We ran revPBE on CHf$_{2}$O$_{6}$ (C2) and found that its mean electron effective mass is 1.40 electron masses. We ran r²SCAN on GaAl2As3 (Imm2) (remark: doubtful) and found that its mean electron effective mass is 0.33 electron masses.